Calculated properties

- orthorhombic Cd$_6$S$_5$Se (space group C222): hybrid DFT (HSE06) computed maximum bandgap in the neighbourhood of the Fermi energy 2.003 eV, computed highest occupied to lowest unoccupied eigenvalue gap 2.003 eV
- orthorhombic V$_5$Mo (space group Cmmm): r2SCAN-L computed band gap E$_g$ 0.0 eV
- ZrVMn4 (space group F-43m), neutral V-on-Zr antisite, 24-atom cell, from the pure elements: r2SCAN+rVV10 (remark: doubtful) formation energy E$_f$ 0.7 eV
- orthorhombic Zr$_3$N$_2$ (space group Immm): DFT (PBEsol) wavenumber of the lowest-lying optical phonon at the Brillouin zone centre (negative if imaginary) 167.8 1/cm
- trigonal Ba$_3$Sr$_3$AgZn$_2$ (space group P31m), neutral Sr on the Ba site, 27-atom cell, from the pure elements: SevenNet-l3i5 (machine-learned potential) (remark: doubtful: it relaxed to a cell whose proportions differ from the given one's by over 8%) formation energy E$_f$ 0.1 eV
- cubic Rb$_3$CrH$_6$ (space group Fm$\bar{3}$m): DFT-LDA maximum site-projected spin moment 2.872 μB
- dialuminum triselenide (Al$_2$Se$_3$), (110) thin film, about 7 Å thick, with S for the outermost Se: DFT (r2SCAN) ionization potential 6.8 eV
- tetragonal SrPtAgGa$_2$ (space group P4/nmm), (100) facet, 6.6 Å film: DFT (PBEsol) vacuum work function 3.7 eV